DFT results

compound & case & functional & remark & result \\
\hline
GaN (space group P63mc) with 1.39% Ge occupancy of the N sites (6.1×10²⁰ Ge atoms per cm³) & periodic charge-neutral doping, pristine r2SCAN lattice constants, SOC not included & TASK on r2SCAN geometries & not checked against measurements & calculated mean energy of the majority-spin impurity band in the gap (above the valence band edge) 0.79 eV; calculated bottom of the majority-spin impurity band in the gap (above the valence band edge) 0.71 eV; calculated top of the majority-spin impurity band in the gap (above the valence band edge) 0.87 eV; filling of the majority-spin impurity band in the gap 100 %; share on Ge of the majority-spin impurity band in the gap 29 %; share on Ge's neighbors of the majority-spin impurity band in the gap 22 % \\
2H-MoSe$_2$ (space group P63/mmc) doped with 2.0×10²¹ cm⁻³ chlorine occupying 6.25% of the selenium sites & layered crystal in bulk form, neutral dopant superlattice, r2SCAN+rVV10 cell parameters of the undoped host, SOC excluded & HSE06 on r2SCAN+rVV10 geometries & not checked against measurements; its carriers are neither clearly free nor bound & calculated mean energy of the majority-spin impurity band in the gap (above the valence band edge) 1.01 eV; calculated bottom of the majority-spin impurity band in the gap (above the valence band edge) 0.58 eV; calculated top of the majority-spin impurity band in the gap (above the valence band edge) 1.59 eV; filling of the majority-spin impurity band in the gap 89 %; share on Cl of the majority-spin impurity band in the gap 6 %; share on Cl's neighbors of the majority-spin impurity band in the gap 82 % \\
C2/m β-Ga$_2$O$_3$ with 8.33% Nb-for-Ga substitution (3.2×10²¹ dopants per cm³) & uncharged dopants in a regular array, each next to 6 oxygen atoms, r2SCAN lattice as before doping, mirror-only site symmetry, SOC ignored & LAK on r2SCAN geometries & not checked against measurements; dopant states pin the Fermi level, so the carrier count is an estimate & calculated mean energy of the majority-spin impurity band in the gap (above the valence band edge) 3.46 eV; calculated bottom of the majority-spin impurity band in the gap (above the valence band edge) 3.29 eV; calculated top of the majority-spin impurity band in the gap (above the valence band edge) 3.56 eV; filling of the majority-spin impurity band in the gap 100 %; share on Nb of the majority-spin impurity band in the gap 82 %; share on Nb's neighbors of the majority-spin impurity band in the gap 9 % \\
Al-doped 3C-SiC (F-43m, 4.5×10²⁰ cm⁻³, 0.926% of C sites substituted) & periodic charge-neutral doping, pristine r2SCAN lattice constants, SOC not included & TASK on r2SCAN geometries & not checked against measurements & calculated mean energy of the majority-spin impurity band in the gap (above the valence band edge) 1.01 eV; calculated bottom of the majority-spin impurity band in the gap (above the valence band edge) 0.95 eV; calculated top of the majority-spin impurity band in the gap (above the valence band edge) 1.07 eV; filling of the majority-spin impurity band in the gap 100 %; share on Al of the majority-spin impurity band in the gap 19 %; share on Al's neighbors of the majority-spin impurity band in the gap 29 % \\
4H-SiC (P63mc) with N on 2.08% of the Si sites (1.0×10²¹ cm⁻³) & periodic array of neutral dopants, site beside 4 C (hexagonal), at the undoped r2SCAN lattice, site symmetry 3m, no spin-orbit coupling & LAK on r2SCAN geometries & not checked against measurements; another form is close in energy, and other methods may prefer it & calculated mean energy of the majority-spin impurity band in the gap (above the valence band edge) 1.12 eV; calculated bottom of the majority-spin impurity band in the gap (above the valence band edge) 1.11 eV; calculated top of the majority-spin impurity band in the gap (above the valence band edge) 1.13 eV; filling of the majority-spin impurity band in the gap 100 %; share on N of the majority-spin impurity band in the gap 35 %; share on N's neighbors of the majority-spin impurity band in the gap 33 % \\
2H-WS$_2$ (P63/mmc) with a substitutional Br_S density of 3.7×10²⁰ cm⁻³ (1% of the S sublattice) & layered crystal in bulk form, neutral dopant superlattice, r2SCAN+rVV10 cell parameters of the undoped host, SOC excluded & TASK on r2SCAN+rVV10 geometries & not checked against measurements; its carriers are neither clearly free nor bound & calculated mean energy of the majority-spin impurity band in the gap (above the valence band edge) 1.29 eV; calculated bottom of the majority-spin impurity band in the gap (above the valence band edge) 1.23 eV; calculated top of the majority-spin impurity band in the gap (above the valence band edge) 1.34 eV; filling of the majority-spin impurity band in the gap 47 %; share on Br of the majority-spin impurity band in the gap 8 %; share on Br's neighbors of the majority-spin impurity band in the gap 49 % \\
N-doped 3C-SiC (F-43m, 7.6×10²⁰ cm⁻³, 1.56% of Si sites substituted) & neutral impurities periodically arranged on sites of 3m symmetry, undoped crystal's r2SCAN cell dimensions, no spin-orbit interaction & TASK on r2SCAN geometries & not checked against measurements & calculated mean energy of the majority-spin impurity band in the gap (above the valence band edge) 1.09 eV; calculated bottom of the majority-spin impurity band in the gap (above the valence band edge) 0.89 eV; calculated top of the majority-spin impurity band in the gap (above the valence band edge) 1.17 eV; filling of the majority-spin impurity band in the gap 100 %; share on N of the majority-spin impurity band in the gap 34 %; share on N's neighbors of the majority-spin impurity band in the gap 33 % \\